formula	space group	system	theory	remark	result
palladium gold antimonide Pd12Au3Sb	P4/mmm, No. 123	In_Au center (site 1 of 2), substitution level 1/6	vdW-DF2	-	electronic density of states near the Fermi level (within about 0.4 eV) 0.926 states/eV per atom
MgZnO2	P4/nmm	(100) surface, 4.5 Å film	GGA-PBEsol	-	E_vac − E_VBM 4.36 eV
Zr4Ti4Zn4GaSi3	I222	-	PET-MAD-S 1.6 (machine-learned potential)	-	speed of sound (shear waves, polycrystal) 2.972 km s⁻¹; Debye temperature ΘD from the average sound velocity 388.0 K
Nb-W-Mo compound Nb4W2Mo3	P-3m1, No. 164	(11-20) facet, d_slab = 4.5 Å	r²SCAN	-	average nearest-neighbor distance 2.596 Å; film thickness t from the outermost nuclear positions 2.274 Å; separation of the closest pair of atoms 2.510 Å
Pd-Au-Zn compound Pd2AuZn	P4/mmm, No. 123	-	GGA-PBEsol	-	average volume per atom 14.7 Å^3/atom
La-Sc compound La2Sc	-	(110) thin film, thickness of about 10 Å, with substitution of the outermost La by Ag	vdW-DF	-	electronic density of states near the Fermi level (within about 0.2 eV) 1.308 states/eV per atom
strontium gold fluoride SrAuF4	I4/mcm, No. 140	neutral V_Sr center, 24-atom cell, chemical potentials of the pure elements	SevenNet-0 (machine-learned potential)	-	ΔEf 8.19 eV
Ti-Mo-Rh compound Ti3MoRh2	P-3m1, No. 164	-	GGA-PBEsol	-	incompressibility 209 GPa
La3Pt2NiZnSn2(0 1 0)	Amm2, No. 38	d_slab = 6.5 Å	HSEsol	-	electronic density of states near the Fermi level (within about 0.2 eV) 0.451 states/eV per atom
Al3BP2As2	Pmm2, No. 25	Sn_Al center (next to 4 As), substitution level 1/12	r²SCAN	-	unit-cell parameter a 3.761 Å; unit cell dimension b 3.827 Å; cell length c 10.90 Å; doped-site bond distance d_avg, averaged over the 4 nearest neighbours 2.564 Å; relative change in mean atomic volume 1.455 %
Ti-Au compound TiAu4	I4/m, No. 87	(1 0 0) facet, d_slab = 6.5 Å	LDA	doubtful: it includes the strain energy of another functional's geometry	E_surf 2.07 J m-2
zirconium niobium aluminum carbide ZrNbAlC	P6_3mc, No. 186	Mo_Nb center, substitution level 1/8	HSE06	-	electronic density of states near the Fermi level (within about 0.4 eV) 0.283 states/eV per atom
titanium iridium oxide Ti3IrO	I4/mcm, No. 140	-	HSE06	-	electronic density of states near the Fermi level (within about 0.4 eV) 0.440 states/eV per atom
Mg-Y-Al compound MgYAl4	P-3m1, No. 164	Au_Mg center, substitution level 1/6	r2SCAN+SOC	-	electronic density of states near the Fermi level (within about 0.4 eV) 0.406 states/eV per atom
Y-Sc compound Y3Sc7	C2/m, No. 12	(1 1 0) facet, d_slab = 9.0 Å	r2SCAN+D3(BJ)-ATM	-	vacuum work function 2.98 eV
YZrPSe	R3m, No. 160	neutral V_P center, 28-atom cell, chemical potentials of the pure elements	HSE06	doubtful: it includes the strain energy of another functional's geometry	ΔEf 4.52 eV